Calculated properties

1. thermal ALD of NiSi2 on Si-terminated NiSi2(111) using Ni(Me-amd)2 followed by Si2H6, doses: 10 Pa for 2 s then 100 Pa for 10 s, with 5 s purges, Me-amd: N,N'-dimethylacetamidinate: a mean-field microkinetic model on rev-vdW-DF2 (worse than guessing on published processes) (remark: this model missed its lab check; growth from the precursor alone may be false; the precursor already loosens a ligand as it lands; the model has no sink for the precursor's carbon, so any that stays limits growth; saturation is unsure, as dense layers rebuild the surface; no growth of NiSi2, with solid Si3N4 favoured; that may be false, as this functional puts deposition too far uphill; not yet steady) net Ni GPC at 100 °C 0.0077 atoms/nm², net Si GPC at 100 °C 0.00 atoms/nm²
2. thermal ALD of Ni2Si on Ni-terminated δ-Ni2Si(100) (axes b < a < c) from Ni(dmap)2, then Si3H8, doses: 10 Pa for 2 s then 100 Pa for 10 s, with 5 s purges, dmap: 1-dimethylamino-2-propoxide: a mean-field microkinetic model on rev-vdW-DF2 (worse than guessing on published processes) (remark: this model missed its lab check; growth from the precursor alone may be false; the model has no sink for the precursor's carbon, so any that stays limits growth; saturation is unsure, as dense layers rebuild the surface; self-limited growth, off the film's composition, with solid C favoured) net Ni GPC at 400 °C 1.2 atoms/nm², net Si GPC at 400 °C 2.4 atoms/nm²